## AuCa2Pd (space group #225), (110) face, t_film = 7.5 Å
HISS+SOC results
remark: doubtful
density of states within about 0.2 eV of the Fermi energy: 0.340 states/eV per atom

## rhombohedral trinickel diselenide, (0001) face, t_film = 14.2 Å
HSE06 results
density of states within about 0.2 eV of the Fermi energy: 0.434 states/eV per atom

## OZn2Zr3 (space group #213), (001) face, t_film = 3.6 Å
r2SCAN results
density of states within about 0.2 eV of the Fermi energy: 0.868 states/eV per atom

## Ti3RuZn2, (101) film, about 9 Å thick ({310} on the underlying cubic axes), with Zr for the outermost Ti
HSE12s results
density of states within about 0.2 eV of the Fermi energy: 0.368 states/eV per atom
spin polarisation in the vicinity of the Fermi level: -46.02 %